DFT results

## a free-standing (111) film of 10 cation layers cut from polar orthorhombic (Pca21) HfO2, polar axis c, with 4 H2O taken up on each face and 1 × (H⁺ taken off on the positive face and H⁺ added on the negative face) per 45 Å² cell
r2SCAN+rVV10 results
remark: not checked against measurements
relaxation of the metal-layer spacing d_7,8 compared with the bulk crystal (first layer on the positive side of the polarization): 0.0 %
relaxation of the metal-layer spacing d_8,9 compared with the bulk crystal (first layer on the positive side of the polarization): 0.0 %
relaxation of the metal-layer spacing d_9,10 compared with the bulk crystal (first layer on the positive side of the polarization): -0.3 %

## vacuum-separated Hf0.5Zr0.5O2 (101) slab containing 8 cation planes and constructed from the non-centrosymmetric orthorhombic structure (space group Pca2_1), polarization along the c axis, alternating Hf/Zr layers, coverage of 3 HCl per 37 Å² on each surface
r2SCAN+rVV10 results
remark: not checked against measurements; it may have no barrier to the lower form; only metastable
relaxation of the metal-layer spacing d_7,8 compared with the bulk crystal (first layer on the positive side of the polarization): 5.4 %